DFT results

[HSE06 (partly with r2SCAN force constants) + T-matrix] 3C-silicon carbide (space group F-43m, No. 216), calcium dopant on a silicon site, -1 charge state with 1 unpaired e⁻ (remark: not checked against measurements; the defect's scattering is probably a little low; a weak resonance can come from the cell's size; leaves out scattering by the defect's spin or reorientation; from a small supercell, whose images affect the defect strongly): resonance frequency for phonon scattering = 4.7 THz
[r2SCAN + T-matrix] carbon (space group Fd-3m, No. 227), erbium substitutional, charge state -1 (remark: not checked against measurements): resonance frequency for phonon scattering = 3.0 THz
[r2SCAN + T-matrix] alpha-aluminum oxide (space group R-3c, No. 167), barium dopant on an aluminum site, charge state -1, Ba relaxed off-center (remark: not checked against measurements; the defect's scattering is probably a little low; a weak resonance can come from the cell's size): resonance frequency for phonon scattering = 3.9 THz
[HSE06 (partly with r2SCAN force constants) + T-matrix] aluminum nitride, gold dopant on an aluminum site, charge state -2 (remark: not checked against measurements; the defect's scattering is probably a little low; a weak resonance can come from the cell's size; from a small supercell, whose images affect the defect strongly): resonance frequency for phonon scattering = 1.2 THz
[r2SCAN + T-matrix] silicon, yttrium substitutional, charge state -1, Y relaxed off-center (remark: not checked against measurements; rough, as an atom is too loosely held to be harmonic): resonance frequency for phonon scattering = 1.0 THz
[PBEsol (partly with r2SCAN force constants) + T-matrix] germanium, lithium substitutional, -1 charge state with 2 unpaired e⁻ (remark: not checked against measurements; leaves out scattering by the defect's spin or reorientation; rough, as its electronic state depends on the k-points; the host's gap nearly or wholly closes in this functional; rough, as an atom is too loosely held to be harmonic): resonance frequency for phonon scattering = 1.2 THz